Simulation summary

Compound & Symmetry & System & Theory & Remark & Formation energy [eV per atom] \\
\hline
Co2OS & P-4m2 & spins ferromagnetic & DFT (PBE) & - & -0.41 \\
CoZnO$_{2}$ & P3m1, #156 & - & DFT (r2SCAN) & not the ground state; doubtful: it includes the strain energy of another functional's geometry & -1.38 \\